DFT results

With SevenNet-0 (machine-learned potential), we obtain for Sn₂GePb [P6̄m2] ((101̄0) biaxial strain, ε = -1.6%) an energy relative to the unstrained structure of 1.706 meV atom⁻¹ and a mean biaxial stress (tension positive) of -0.493 GPa. Calculations on MnFe₂Ni₈ [C2/m] (+1.2% strain applied along the [100] axis) with PET-OMat-S (machine-learned potential) yield an energy relative to the unstrained structure of 0.975 meV atom⁻¹ and a uniaxial stress σ (positive in tension) of 2.304 GPa. With GFN1-xTB (tight binding), we obtain for Pd₆Se [R3̄m] (-1% strain applied along the [11̄00] axis) an energy relative to the unstrained structure of 0.143 meV atom⁻¹ and a uniaxial stress σ (positive in tension) of -0.257 GPa. Calculations on alpha-molybdenum trioxide ((100) biaxial strain, ε = -0.8%) with rev-vdW-DF2 yield an energy relative to the unstrained structure of 1.228 meV atom⁻¹ and a mean biaxial stress (tension positive) of -1.917 GPa. With DFT-PBEsol, we obtain for ZnIn₂GeO₆ [R3] (-1.6% strain applied along the [0001] axis) an energy relative to the unstrained structure of 1.825 meV atom⁻¹ and a uniaxial stress σ (positive in tension) of -2.696 GPa. Calculations on K₂LiScBr₆ [I4/m] (ε_biax = +1.5% in the (001) plane, all other strains zero) with PET-OMat-S (machine-learned potential) yield an energy relative to the unstrained structure of 1.582 meV atom⁻¹ and a mean biaxial stress (tension positive) of 0.531 GPa. With DFT-PBEsol, we obtain for 21R-silicon carbide [R3m] (-3% [11̄00] uniaxial strain, lateral dimensions fixed) an energy relative to the unstrained structure of 14.98 meV atom⁻¹ and a uniaxial stress σ (positive in tension) of -15.65 GPa. Calculations on zirconium monosulfide [P4/nmm] ((110) biaxial strain, ε = -3%) with PET-MAD-S 1.6 (machine-learned potential) (remark: doubtful: it relaxed to a cell whose proportions differ from the given one's by over 8%) yield an energy relative to the unstrained structure of 26.73 meV atom⁻¹ and a mean biaxial stress (tension positive) of -8.283 GPa.